Computed values

Formula & Case & Method & Remark & Result \\
\hline
CH$_{3}$ adsorbed on the Hf/N-terminated HfN(100) surface & - & rev-vdW-DF2 & the program warned about an electronic state & smallest bond length between C of the adsorbate and Hf of the surface 2.29 Å; C–H bond length in the adsorbate 1.11 Å \\
MgCp2 adsorbed on hydroxylated monoclinic HfO2(-111), with 2.3 terminal OH, 2.3 bridging OH and 2.3 H2O per nm² & coverage 0.76 per nm², intact & r²SCAN+rVV10 & partly dissociated, with a bond stretched by over 18%; a bond of the surface opens & shortest C_ads–Hf_surf bond distance 2.72 Å; shortest Mg_ads–O_surf bond distance 2.00 Å; largest change in magnesium-carbon bond length on adsorption 1.950 Å; largest change in d(C–C) from the free to the adsorbed molecule 0.017 Å \\
CpH adsorbed on Si-terminated HfSi(210) (axes b < c < a) & - & rev-vdW-DF2 & - & smallest bond length between C of the adsorbate and Hf of the surface 2.47 Å; smallest bond length between C of the adsorbate and Si of the surface 1.96 Å; longest carbon-carbon bond length in the adsorbate 1.55 Å \\